formula; symmetry; functional; remark; enthalpy of mixing ΔH_mix from the Pmma end members CuGeO3 and CuSnO3 [meV/atom]
Cu2SnGeO6; Pmm2; MACE-MPA-0 (machine-learned potential); doubtful: it includes the strain energy of another functional's geometry; 17.58